At the rVV10 level, TiAl₃N₄ in P4̄3m shows a volume of 11.3 Å³ per atom.
According to rSCAN, a 2D sheet of Sn₂SiTe₄Se₂ has a work function of 5.34 eV.